DFT results

- free-standing (110) slab of tetragonal (P42/nmc) ZrO2 with 6 cation layers, indexed with a = 3.6 Å, b = 3.6 Å, c = 5.2 Å, coverage of 4 H2O per 26 Å² on each surface: r2SCAN+rVV10 (remark: not checked against measurements) energy with respect to the bulk monoclinic (P21/c) phase and isolated H2O at 0 K -254.2 meV per cation, parent bulk phase energy with the monoclinic (P21/c) bulk set to zero 60.9 meV per cation
- unsupported (010) nanosheet comprising 2 cationic layers of orthorhombic Pca21-Hf0.5Zr0.5O2, c-axis polarization, alternating hafnium and zirconium planes, H2O uptake of 2 per 27 Å² per side: PBEsol on r2SCAN+rVV10 geometries (remark: not checked against measurements) energy with respect to the bulk monoclinic (P21/c) phase and isolated H2O at 0 K -64.8 meV per cation, parent bulk phase energy with the monoclinic (P21/c) bulk set to zero 55.2 meV per cation
- a free-standing (111) film of 3 cation layers cut from monoclinic (P21/c) HfO2, with 4 H2O taken up on each face per 49 Å² cell: PBEsol on r2SCAN+rVV10 geometries (remark: not checked against measurements) energy with respect to the bulk monoclinic (P21/c) phase and isolated H2O at 0 K -122.4 meV per cation